Computed values

According to HSE06, calcium iron aluminum oxide (Ca$_{8}$Fe$_{5}$Al$_{3}$O$_{20}$) (space group P1, #1) has a theoretical E$_{gap}$ of 3.60 eV.
At the r2SCAN level, vanadium rhodium germanide (V$_{5}$Rh$_{6}$Ge) (space group Immm, #71) shows a mean net atomic charge of V from Bader analysis of 1.07 e, a mean net atomic charge of Rh from Bader analysis of -0.94 e and a mean net atomic charge of Ge from Bader analysis of 0.29 e.
At the r2SCAN level, intermetallic Ca$_{5}$InGa$_{4}$ (space group P4/mmm, #123) shows a real part of the relative permittivity at 633 nm of -12 and an imaginary dielectric function ε$_{2}$(633 nm) of 12.
At the r2SCAN level, intermetallic Y$_{2}$CoAl (space group P4/mmm, #123) shows a V$_{zz}$ at the Y nucleus of 0.08 ×10²¹ V/m², a quadrupole asymmetry parameter for yttrium of 0.00, a V$_{zz}$ at the Co nucleus of 1.31 ×10²¹ V/m², a quadrupole asymmetry parameter for cobalt of 0.00, a magnitude of C$_{Q}$(Co) of 13.3 MHz and a highest Co NQR frequency of 2.84 MHz.
At the r2SCAN level, intermetallic Sr$_{3}$Au$_{2}$ (space group R-3, #148) shows a C15 of 0.2 GPa.
At the r2SCAN level, intermetallic NbIrGa (space group P-62m, #189) shows an interband ε$_{2}$ at 0.5 eV of 18, an interband ε$_{2}$ at 0.75 eV of 23, an interband ε$_{2}$ at 1 eV of 14, an interband ε$_{2}$ at 1.25 eV of 20, an interband ε$_{2}$ at 1.5 eV of 25 and an interband ε$_{2}$ at 2 eV of 30.
At the r2SCAN level, bismuth copper selenide (BiCu$_{6}$Se$_{6}$) (space group Pnma, #62) shows a mean net atomic charge of Bi from Bader analysis of 1.06 e, a mean net atomic charge of Cu from Bader analysis of 0.41 e and a mean net atomic charge of Se from Bader analysis of -0.59 e.
According to r2SCAN, manganese scandium selenide (MnSc$_{2}$Se$_{4}$) (space group C2/m, #12) has a bulk modulus B of 56 GPa.
At the r2SCAN level, ScZrTiIn (space group P4/nmm) (remark: metallic, and in good metals electrons carry most of the heat) shows a Pugh's ratio B/G of 1.96, a speed of sound (longitudinal) of 4.89 km/s, a S-wave velocity V$_{S}$ of 2.69 km/s, an average elastic wave velocity v$_{m}$ of 3.00 km/s, a Debye temperature of 323 K and a κ$_{min}$ of 0.75 W/m-K.
At the r2SCAN level, intermetallic Cu$_{2}$Ag$_{2}$AuZn$_{2}$ (space group C2/m, #12) shows an electronic density of states at the Fermi level N(E$_{F}$) of 0.24 per eV per atom.
According to r2SCAN, La$_{3}$O$_{3}$(PO$_{4}$) (space group C2/m, #12) has an electron effective mass m* of 1.00 m_e.
According to r²SCAN+rVV10, BaMnS2 (space group P4/nmm) has an average Bader volume per Ba atom of 27.0 Å3, an average Bader volume per Mn atom of 11.7 Å3 and an average Bader volume per S atom of 29.6 Å3.
At the r²SCAN+U level, Na3UCl7 (space group P1) shows a site-resolved magnetic moment (U) of 1.88 Bohr magnetons.
According to r2SCAN, Hf3AlN (space group Cmcm) has an interband ε$_{2}$ at 3 eV of 12 and an interband ε$_{2}$ at 5 eV of 7.4.
At the r2SCAN level, magnesium indium nitride (Mg$_{2}$InN) (space group Cmcm, #63) shows a V/N of 16.8 Å³ per atom.
According to r2SCAN, intermetallic Sc$_{3}$Ni$_{2}$CuAl$_{3}$ (space group P-62m, #189) has a ħω_p (intraband, unscreened) of 4.24 eV, a smallest principal Drude plasma energy ħω_p of 3.24 eV, a solar absorptance of an opaque sample of 40 %, a luminous transmittance of a 10 nm thick film of 20 % and a mean imaginary dielectric constant ε₂ due to interband transitions at wavelengths of 800 to 2500 nm of 31.